Simulation summary

a mean-field microkinetic model on RPBE//rev-vdW-DF2 (worse than guessing on published processes) predicts that thermal ALD of CoSi on Co/Si-terminated CoSi(100) from Co(CO)3(NO), then Si3H8 (doses: 10 Pa for 2 s then 100 Pa for 10 s, with 5 s purges) (remark: this model missed its lab check; growth from the precursor alone may be false; the model has no sink for the precursor's carbon, so any that stays limits growth; saturation is unsure, as dense layers rebuild the surface; unlimited, CVD-like growth from an endless supply of gas, off the film's composition, with solid SiO2 favoured) has a net per-cycle Co growth at 300 °C of 0.59 atoms/nm², a net per-cycle Si growth at 300 °C of 1.2 atoms/nm², a net per-cycle Co growth at 400 °C of 0.56 atoms/nm² and a net per-cycle Si growth at 400 °C of 1.1 atoms/nm². B2GP-PLYP-D3(BJ)//ωB97X-D3(BJ) predicts that the gas-phase reaction (GaBr₃)2 → 2 GaBr₃ (remark: not checked against measurements) has a 0 K bond dissociation energy of 1.05 eV. r2SCAN+rVV10 predicts that polar orthorhombic HfO₂ (space group Pca2_1) with 12.5% of the cations replaced by Al and 6.25% of the anions replaced by F (σ = 0, single SQS configuration, Hf₂₈Al₄O₆₀F₄) (remark: a more distorted form of the stress-free polar phase is lower) has a mean static relative permittivity at constant strain of 21.5, a κ along the long axis a (static, fixed strain) of 17.8, a κ along b (static, fixed strain) of 21.2 and a polar-axis (c) static dielectric constant, strain-clamped of 25.4. r2SCAN gives an O atom (bonded to 1 In, 1 Ga and 1 Zn at 1.84 to 2.17 Å) in a-InGaZnO₄ (cooling rate 270 K/ps) (quenched sample no. 2, free of defects) (remark: such values missed their lab check; a learned potential made the glass) a C_Q(¹⁷O) of 5.85 MHz and a quadrupolar asymmetry parameter ηQ of 0.81. r2SCAN predicts that the Σ57 (445)[1-10] symmetric tilt grain boundary in fcc Rh (remark: not checked against measurements) has a work of decohesion to relaxed, pristine free surfaces of 3.68 J/m2 and a bulk W_sep on the GB planes of 4.81 J/m2. optB88-vdW//rev-vdW-DF2 predicts that the reaction CH3NH* → CH3* + NH* on Ru(10-15) (remark: the same calculation in rev-vdW-DF2 missed its lab check) has a reaction barrier measured from the adsorbed reactant of 1.58 eV. PBEsol gives the 4-formula-unit SrTiO₃ perovskite supercell with 1 Ba substituted for Sr ((110) film at 0% biaxial strain, space group Pm, pseudocubic axes a ≤ b, single domain at 0 K and fixed strain) (remark: the same calculation in r2SCAN+rVV10 missed its lab check; functionals disagree over twofold along one direction; for one orientation of the dopants; the cell is polar, so this may be a frozen ferroelectric's response; omits the quantum motion that keeps real SrTiO3 non-polar) a mean static dielectric constant ε0 of 177, a static relative permittivity along the film normal of 127, a static dielectric constant ε0 in the a direction of 167, an εb(0) of 167 and a total (ionic + electronic) dielectric constant in the c direction of 195. ωB97M-V/SMD//B3LYP-D4 predicts that the first transition state in the aqueous oxidation of the Ga-P bond of Ga(OH)2(H2O)-PH2 (a cluster model of GaP) by HO2⁻ (3 further explicit waters, etchant at 1 mol/L, multistep oxidation; at this point: P-O forms and O-O breaks) (remark: probably too high, as this functional overestimates saddles with a long O-O bond) has a Ga-P WBO (bond to leaving group) of 0.82, an intrinsic atomic orbital (IAO) charge on the Ga center of 1.11 e and an IAO partial charge of the leaving phosphorus atom of -0.07 e. r2SCAN gives an O atom (bonded to 4 In; 3.76 Å from the defect) at interstitial H (charge -1; as a hydroxyl; nearest metals In at 2.6 Å, In at 2.6 Å, Zn at 2.7 Å, In at 2.8 Å and In at 2.8 Å) in amorphous In-Ga-Zn-O (In:Ga:Zn = 4:1:1) (remark: not checked against measurements; a learned potential made the glass; metals trap two of the electrons, and in HSE06 such forms are almost never as stable as charge +1; without the cell's charged background, about 0.2 eV higher per unit of positive charge; with the core hole its sign may differ) an initial-state O 1s core-level shift (CLS) from the mean O binding energy in the defect-free film of -0.01 eV and an initial-state ΔBE(O 1s) vs. the same atom without the defect of 0.15 eV. TASK gives an O-vacancy defect near the SiO₂–4H-SiC(11̄00) interface (1.2 Å from interface 2 in a-SiO₂, coordinated by 2 Si) (remark: one site in one model; shallow levels aren't counted; the defect moves or rebonds away from this site) an equilibrium charge state for EF = E_VBM of 4H-SiC of 0.00 e and an equilibrium defect charge with EF aligned to the bottom of the conduction band of 4H-SiC of -2 e. r2SCAN+rVV10 gives the reaction Si3H8(g) → Si2H5* + SiH3* (dissociative adsorption) at two neighbouring atoms of a step's edge (bare Si and bare Si) on 2×1-reconstructed Si(001) with unrebonded SB steps, otherwise H-terminated (surface supercell of 4.73 nm²) a Si-Si distance at the transition state (a bond that the reaction forms, shorter of two) of 2.51 Å, a Si-Si distance at the transition state (a bond that the reaction forms, longer of two) of 3.19 Å, a TS bond length of the Si–Si bond that is cleaved of 2.49 Å and a lower bound on the TS imaginary frequency of 359 1/cm. one-shot HSE06 on r2SCAN+rVV10 orbitals and geometries predicts that a free-standing ZrO₂ slab (parent phase: tetragonal P42/nmc, orientation: (110), cation layers: 2) (indexing cell: 3.6 × 3.6 × 5.2 Å, in-plane lattice: relaxed, reference area: as cut, surfaces: bare, symmetry: fixed) (remark: not checked against measurements; the film left that phase as it relaxed, and what it became depends on the search; the k-mesh can miss a band edge) has an ionization energy averaged over both surfaces of 6.85 eV, an electron affinity referenced to the mean vacuum level of the two surfaces of 3.68 eV and a theoretical bandgap energy (counting any surface states) of 3.2 eV. r2SCAN on HSE06 geometries predicts that the silicon–hydrogen complex (Si_Hf–Hᵢ) in monoclinic hafnium oxide (P2₁/c) (charge 0, spin 1/2, about C1 symmetry, nucleus: Si with 3 O at 1.64 to 1.67 Å, part of the defect and with the most spin) (remark: this charge is never the stable one; the isotropic part lacks core polarization) has an A_iso(²⁹Si) of -1100 MHz and a ²⁹Si anisotropic HFCC A_aniso (A∥ = A_iso + 2A_aniso) of -55.3 MHz. CCSD(T)//ωB97X-D3(BJ) predicts that the process RuOCl₂(g) + e⁻ → RuCl₂(g) + O⁺(g) + 2e⁻ (remark: not checked against measurements; a large triples correction; a ground state's spin is unsure; spin-contaminated) has a 0 K thermochemical limit for the reaction of 17.87 eV. PBEsol + Kubo-Greenwood predicts that antisite mixing between the sublattices of cubic ruthenium aluminide (Pm3̄m) (direction-averaged, atomic motion neglected, long-range order 0.51, ordered limit 1, random limit 0) (remark: not checked against measurements; run without spin, though such a defect may be magnetic) has a ρ_res of 225 uOhm cm. r2SCAN+rVV10 gives the reaction BuNH2 → C4H10N* + H* (by N-H scission; BuNH2 = butylamine) on Mo (110), bare (supercell area of 1.12 nm²) (remark: this method missed its lab check on barriers) an ETS − EIS, with the adsorbed state as initial state (IS) of 0.79 eV and an ETS relative to the separated reactants of -0.87 eV. detailed balance with unit sticking on RPBE//rev-vdW-DF2 gives CH₃CH(CH₃)NCCH₂ surface species on a CoSi₂(111) slab with silicon termination (remark: the same calculation in rev-vdW-DF2 missed its lab check on binding energies) a log10 of the desorption rate constant in s⁻¹ at 200 °C of 7.6, a log10 of the desorption rate constant in s⁻¹ at 300 °C of 9.6 and a log10 of the desorption rate constant in s⁻¹ at 400 °C of 11.0. r2SCAN+rVV10//rev-vdW-DF2 predicts that AlCl₃I surface species on an Al₃Ta(110) slab with aluminum termination (remark: the same calculation in rev-vdW-DF2 missed its lab check; some starts fell apart, so it may be short-lived) has an E_f (vs. Al(s), HCl(g), HI(g), H₂(g)) of -6.33 eV. HSE06 on r2SCAN geometries predicts that an In atom (bonded to 6 O; 3.24 Å from the defect) at interstitial H (charge -1; as H on metal; nearest metals Ga at 1.6 Å, Ga at 2.0 Å, Ga at 2.8 Å, In at 3.2 Å and In at 3.2 Å) in amorphous In-Ga mixed oxide with a molar In-to-Ga ratio of 1:1 (remark: such values missed their lab check, which had only other elements; a learned potential made the glass; usually not the lowest form at this charge) has a ¹¹⁵In quadrupole coupling C_Q (eQV_zz/h) of -257 MHz. ωB97X-D3(BJ) predicts that gaseous AlCl(OH)2⁺ (doublet, cation of: chlorodihydroxoaluminium) has a lowest Hirshfeld spin population among the hydroxide ligands of 0.00 and a maximum spin population on an individual hydroxide ligand from Hirshfeld analysis of 0.48. B2GP-PLYP-D3(BJ)//ωB97X-D3(BJ) gives formation of a rearranged VH₂⁺ ion via e⁻ + VH₃ → VH₂⁺ + H + 2e⁻ in the gas phase (remark: not checked against measurements; an electronic state is unsure) a 0 K thermochemical limit for the reaction of 8.75 eV. RPBE//r2SCAN+rVV10 gives the etch step (*C)3Si(OH) + HF(g) → (*C)2SiF(OH) + *CH (HF breaking the Si-C back bond) on 4H-SiC(0001), with one OH on each top Si atom (0.98 nm² cell) (remark: r2SCAN+rVV10 missed its lab check on barriers; on the hexagonally stacked one of this polytype's two terraces) an E(TS) − E(adsorbed reactants) of 3.93 eV, a TS energy relative to isolated reactants of 3.75 eV and an activation energy of the reverse reaction of 1.51 eV. r2SCAN on r2SCAN+rVV10 geometries gives a Cl atom (in ClMoO2; bonded to Mo) of the adsorbed product of the step O-H* + MoO2Cl2 → O-MoO2Cl* + HCl on hydroxylated β-Ga2O3(010), with 5.8 terminal OH and 5.8 bridging OH per nm² (coverage 0.73 per nm²) (remark: the product may have lower forms) a Bader atomic charge q(Cl) in the electronic ground state of -0.53 e, a final-state partial charge on Cl from Bader analysis, including the charge of the core hole of 0.11 e and a Bader electron gain ΔN of the adsorbate in response to core ionization (overestimates the transferred charge) of 0.28. r2SCAN gives interstitial N at the coincidence interface of RuAl(110) with Ti-terminated TiN(111) (one solute atom per 1.64 nm², matched at 13:21 surface cells, rotated by 11.3°, TiN strained by 1.7% and -1.2%) (remark: not checked against measurements; an idealized interface, with no sites tried inside the TiN; the conductor would break within itself first) a surface segregation energy of an interstitial solute from bulk RuAl onto the TiN fracture surface (< 0 when bound) of -3.07 eV. r2SCAN gives fluorine in an interstitial position in cubic copper (Fm3̄m) (in equilibrium with F₂ at 1 bar, compound phases excluded) (remark: not checked against measurements) a log₁₀ solubility of F (F/host atomic ratio) at 100 °C of -6.8, a log₁₀ solubility of F (F/host atomic ratio) at 400 °C of -5.5 and a log₁₀ solubility of F (F/host atomic ratio) at 800 °C of -4.8. r2SCAN gives N-decorated O vacancy near the interface of amorphous SiO₂ on amorphous InGaZnO₄ (interface model 2) (2.3 Å deep in a-InGaZnO₄, measured from interface 1) (remark: one site in one model; the defect moves or rebonds away from this site; an unsure charge correction; a lower structure may be missing; includes a wider rearrangement of the stack; not checked against measurements) an energy required to remove the N atom to a free neutral atom at fixed defect charge +2 of 1.72 eV, an energy required to remove the N atom to a free atom, with the Fermi level at the VBM of amorphous InGaZnO₄ of 1.72 eV and a nitrogen binding energy (positive when bound, relative to the free atom) for a midgap Fermi level in amorphous InGaZnO₄ of 1.79 eV. PBE0-D3(BJ)//ωB97X-D3(BJ) gives gaseous SiH(OMe)2 (name: hydridodimethoxosilicon) (remark: not checked against measurements) a first vertical ionization energy of 7.74 eV, an adiabatic ionization energy of 6.45 eV, a vertical electron affinity EA_v of 0.31 eV, an adiabatic electron affinity (EA_a) of 1.17 eV and a first VDE of the corresponding monoanion of 1.87 eV. r2SCAN-D4//PBE0-D3(BJ) gives the gas-phase reaction Nb(NtBu)(NEt2)3 + HF → Nb(NtBu)F(NEt2)2 + HNEt2 (remark: not checked against measurements; the reactants first form a complex; the barrier from the reactants' complex may be much higher) a one-step activation enthalpy at 298 K relative to the separated reactants of -51.2 kJ mol⁻¹. transition-state theory on rev-vdW-DF2//r2SCAN+rVV10 (no better than guessing on published processes) gives the initial uptake of Mo(CO)6 after the inhibitor pyridine (100 Pa; a layer with a one-molecule gap in each cell wherever it stays) on uncovered Mo(110) vs. NH₂/NH-terminated amorphous Si₃N₄ (4.3 and 4.3 per nm² respectively) (at 10 Pa precursor) (remark: this method missed its lab check on sticking probabilities; first steps on ideal surfaces, not a film's selectivity; one patch of a glass that a learned potential made; the slab has a lower form; this approach missed its lab check on selectivity; uptake on Mo(110) is rough) a lg of the substrate-to-substrate uptake rate ratio, Mo(110) divided by Si₃N₄, T = 150 °C of 8.6, a lg of the substrate-to-substrate uptake rate ratio, Mo(110) divided by Si₃N₄, T = 250 °C of 6.7 and a lg of the substrate-to-substrate uptake rate ratio, Mo(110) divided by Si₃N₄, T = 350 °C of 5.4. optB88-vdW//rev-vdW-DF2 predicts that AlH(CH₃)Cl(ads) → AlH(CH₃)(ads) + Cl(ads) on Al₃Sc(111) with mixed Al/Sc termination (remark: the same calculation in rev-vdW-DF2 missed its lab check) has a reaction barrier measured from the adsorbed reactant of 0.04 eV and a transition-state level on the energy profile, with the gas-phase reactant as zero of -1.68 eV. PBEsol ΔSCF on r2SCAN+rVV10 geometries predicts that a C atom (in C2H7OSi; bonded to 3 H and Si; one of 2 alike) of reacted SiMe3(OH) (split into C2H7OSi (on Al and O) and CH3 (on Al)) on bare α-Al2O3(0001) (coverage 0.73 per nm²) (remark: not checked against measurements; other products may be lower) has a core-level C 1s binding-energy shift (relative to C bonded to 3 H and Si in gaseous SiMe3(OH)) of -0.34 eV. transition-state theory on HSE06-D3(BJ)//r2SCAN+rVV10 with a ωB97M-V cluster correction gives the reaction SiHCl3(g) → SiHCl2* + Cl* (dissociative adsorption) at two bonded surface atoms (bare Ge and bare Ge) on otherwise H-covered Si(110) (1.25 nm² cell) (remark: r2SCAN+rVV10 missed its lab check on barriers) a log₁₀ of the first-order rate constant for reaction from the adsorbed state, in s⁻¹, at 800 °C of 9.3 and a log₁₀ of the first-order rate constant for reaction from the adsorbed state, in s⁻¹, at 1000 °C of 9.7.